Computed values

cyclo[CH₂CH₂CH₂CHCH]_ads → cyclo[CH₂CH₂CHCHCH]_ads + H_ads at the iridium (111) surface was studied in harmonic transition-state theory on optB88-vdW//rev-vdW-DF2 (remark: the same calculation in rev-vdW-DF2 missed its lab check on barriers), where its log10 of the forward rate constant in s⁻¹ (200 °C) equals 7.9, its log10 of the forward rate constant in s⁻¹ (300 °C) equals 8.9, its log10 of the forward rate constant in s⁻¹ (400 °C) equals 9.7, its log10 of the backward rate constant in s⁻¹ (300 °C, per site at unit coverages) equals 6.3 and its log10 of the reaction probability per collision from the gas (300 °C) equals 0.0.
the reaction Ru(C6H6)(chd)* + O* → Ru(cyclo[CH2CHCHCHCHCH])(C6H6)* + OH* on Ru(0001) (chd: 1,3-cyclohexadiene) was studied in harmonic transition-state theory on r2SCAN+rVV10//rev-vdW-DF2 (remark: the same calculation in rev-vdW-DF2 missed its lab check on barriers), where its log10 of the forward rate constant in s⁻¹ (200 °C, per site at unit coverages) equals -9.8, its log10 of the forward rate constant in s⁻¹ (300 °C, per site at unit coverages) equals -5.8, its log10 of the forward rate constant in s⁻¹ (400 °C, per site at unit coverages) equals -3.0 and its log10 of the backward rate constant in s⁻¹ (300 °C, per site at unit coverages) equals -24.1.
Within harmonic transition-state theory on RPBE//rev-vdW-DF2, cyclo[C(CHC)CCHCHCH](ads) → cyclo[C(CHC)CCCHCH](ads) + H(ads) over Al-terminated RuAl (100) is found to have a log10 of the forward rate constant in s⁻¹ (200 °C) of -1.8, a log10 of the forward rate constant in s⁻¹ (300 °C) of 1.0, a log10 of the forward rate constant in s⁻¹ (400 °C) of 2.9 and a log10 of the backward rate constant in s⁻¹ (300 °C, per site at unit coverages) of 3.6.
CH₂CNHCH₂(ads) → CH₂CNHCH(ads) + H(ads) on CoSi(100) with mixed Co/Si termination was studied in harmonic transition-state theory on optB88-vdW//rev-vdW-DF2 (remark: the same calculation in rev-vdW-DF2 missed its lab check on barriers), where its log10 of the forward rate constant in s⁻¹ (200 °C) equals 9.1, its log10 of the forward rate constant in s⁻¹ (300 °C) equals 9.8, its log10 of the forward rate constant in s⁻¹ (400 °C) equals 10.3 and its log10 of the backward rate constant in s⁻¹ (300 °C, per site at unit coverages) equals 9.7.
the reaction iPr-amd* → CH3CH(CH3)NCCH3* + CH3CH(CH3)N* on Si-terminated CoSi2(111) (iPr-amd: N,N'-diisopropylacetamidinate) was studied in harmonic transition-state theory on r2SCAN+rVV10//rev-vdW-DF2 (remark: the same calculation in rev-vdW-DF2 missed its lab check on barriers), where its log10 of the forward rate constant in s⁻¹ (200 °C) equals 3.9, its log10 of the forward rate constant in s⁻¹ (300 °C) equals 5.6, its log10 of the forward rate constant in s⁻¹ (400 °C) equals 6.7 and its log10 of the backward rate constant in s⁻¹ (300 °C, per site at unit coverages) equals 3.1.
*SiH₂Cl → *SiHCl + *H over Cu(111) was studied in harmonic transition-state theory on rev-vdW-DF2 (remark: this method missed its lab check on barriers), where its log10 of the forward rate constant in s⁻¹ (200 °C) equals 10.7, its log10 of the forward rate constant in s⁻¹ (300 °C) equals 11.2, its log10 of the forward rate constant in s⁻¹ (400 °C) equals 11.6 and its log10 of the backward rate constant in s⁻¹ (300 °C, per site at unit coverages) equals 11.4.
the reaction Al(CH3CH(CH2)CH3)* + H* → Al* + CH3CH(CH3)CH3* on Al-terminated θ-CuAl2(001) was studied in harmonic transition-state theory on RPBE//rev-vdW-DF2 (remark: a lower minimum lies just before the saddle), where its log10 of the forward rate constant in s⁻¹ (200 °C, per site at unit coverages) equals -1.7, its log10 of the forward rate constant in s⁻¹ (300 °C, per site at unit coverages) equals 0.8 and its log10 of the forward rate constant in s⁻¹ (400 °C, per site at unit coverages) equals 2.5.
the reaction Rh(CH3CH(CH2)CH3)(PF3)2* + H* → Rh(PF3)2* + CH3CH(CH3)CH3* on Al/Rh-terminated RhAl(110) was studied in harmonic transition-state theory on RPBE//rev-vdW-DF2, where its log10 of the forward rate constant in s⁻¹ (200 °C, per site at unit coverages) equals 9.8, its log10 of the forward rate constant in s⁻¹ (300 °C, per site at unit coverages) equals 10.3, its log10 of the forward rate constant in s⁻¹ (400 °C, per site at unit coverages) equals 10.8 and its log10 of the backward rate constant in s⁻¹ (300 °C, per site at unit coverages) equals -1.2.
the reaction SiBr3CH3* → SiBr2CH3* + Br* on Si-terminated NbSi2(10-12) was studied in harmonic transition-state theory on optB88-vdW//rev-vdW-DF2 (remark: the same calculation in rev-vdW-DF2 missed its lab check on barriers; the surface itself rearranges), where its log10 of the forward rate constant in s⁻¹ (200 °C) equals 8.5, its log10 of the forward rate constant in s⁻¹ (300 °C) equals 9.2, its log10 of the forward rate constant in s⁻¹ (400 °C) equals 9.7, its log10 of the backward rate constant in s⁻¹ (300 °C, per site at unit coverages) equals -1.1 and its log10 of the reaction probability per collision from the gas (300 °C) equals -3.1.
the reaction C2H6* → C2H5* + H* on Si-terminated C49-TiSi2(021) (axes a < c < b) was studied in harmonic transition-state theory on optB88-vdW//rev-vdW-DF2 (remark: the same calculation in rev-vdW-DF2 missed its lab check on barriers), where its log10 of the forward rate constant in s⁻¹ (200 °C) equals -4.0, its log10 of the forward rate constant in s⁻¹ (300 °C) equals -1.4, its log10 of the forward rate constant in s⁻¹ (400 °C) equals 0.5, its log10 of the backward rate constant in s⁻¹ (300 °C, per site at unit coverages) equals -3.8 and its log10 of the reaction probability per collision from the gas (300 °C) equals -13.0.
Within harmonic transition-state theory on rev-vdW-DF2, the β-Mo₂N(001) surface reaction MoI₂(ad) + H(ad) → MoI(ad) + HI(ad) (Mo/N termination) (remark: this method missed its lab check on barriers; the program warned about an electronic state; probably too high; only an estimate, as no saddle converged) is found to have a log10 of the forward rate constant in s⁻¹ (200 °C, per site at unit coverages) of -10.0, a log10 of the forward rate constant in s⁻¹ (300 °C, per site at unit coverages) of -5.8 and a log10 of the forward rate constant in s⁻¹ (400 °C, per site at unit coverages) of -2.8.
Within harmonic transition-state theory on r2SCAN+rVV10//rev-vdW-DF2, the reaction SiH2F* → SiHF* + H* on Si-terminated tetragonal MoSi2(112) (remark: the same calculation in rev-vdW-DF2 missed its lab check on barriers; the path may rise further; only an estimate, as no saddle converged) is found to have a log10 of the forward rate constant in s⁻¹ (200 °C) of 7.0, a log10 of the forward rate constant in s⁻¹ (300 °C) of 7.9, a log10 of the forward rate constant in s⁻¹ (400 °C) of 8.6 and a log10 of the backward rate constant in s⁻¹ (300 °C, per site at unit coverages) of 4.6.
Within harmonic transition-state theory on rev-vdW-DF2, Rh(CH₂CHCH)(CO)₂* decomposition to Rh(CO)₂* + CH₂CHCH* on an Si-terminated MnP-type RhSi(011) slab with axes labelled so that b < a < c (remark: this method missed its lab check on barriers) is found to have a log10 of the forward rate constant in s⁻¹ (200 °C) of 12.7, a log10 of the forward rate constant in s⁻¹ (300 °C) of 12.7, a log10 of the forward rate constant in s⁻¹ (400 °C) of 12.8 and a log10 of the backward rate constant in s⁻¹ (300 °C, per site at unit coverages) of 9.0.
the reaction Ti(N(CH3)2)3(Cp)* → Ti(N(CH3)2)3* + (Cp)* on Al-terminated γ-TiAl(110) was studied in harmonic transition-state theory on optB88-vdW//rev-vdW-DF2 (remark: the same calculation in rev-vdW-DF2 missed its lab check on barriers; no saddle, and the path may rise further), where its log10 of the forward rate constant in s⁻¹ (200 °C) equals 5.9, its log10 of the forward rate constant in s⁻¹ (300 °C) equals 7.0, its log10 of the forward rate constant in s⁻¹ (400 °C) equals 7.8, its log10 of the backward rate constant in s⁻¹ (300 °C, per site at unit coverages) equals -1.9 and its log10 of the reaction probability per collision from the gas (300 °C) equals -3.6.
I atom transfer from adsorbed SiH₃I to the Si-terminated NiSi₂(111) surface, leaving SiH₃* was studied in harmonic transition-state theory on optB88-vdW//rev-vdW-DF2 (remark: the same calculation in rev-vdW-DF2 missed its lab check on barriers), where its log10 of the forward rate constant in s⁻¹ (200 °C) equals 8.2, its log10 of the forward rate constant in s⁻¹ (300 °C) equals 8.8, its log10 of the forward rate constant in s⁻¹ (400 °C) equals 9.3, its log10 of the backward rate constant in s⁻¹ (300 °C, per site at unit coverages) equals 0.1 and its log10 of the reaction probability per collision from the gas (300 °C) equals -3.0.
the reaction AlH3(N(CH3)3)* → AlH3* + N(CH3)3* on Al/Ni-terminated NiAl(110) precovered with 6.4 Cl per nm² (0.94 nm² cell) was studied in harmonic transition-state theory on rev-vdW-DF2 (remark: this method missed its lab check on clean surfaces' barriers; the layer rearranges into a higher form than its reference, and a lower one may exist; the search may have missed a lower arrangement of the layer; only an estimate, as no saddle converged; may be too fast, as any rise to the separated fragments isn't counted), where its log10 of the forward rate constant in s⁻¹ (200 °C) equals -0.3, its log10 of the forward rate constant in s⁻¹ (300 °C) equals 2.4 and its log10 of the forward rate constant in s⁻¹ (400 °C) equals 4.3.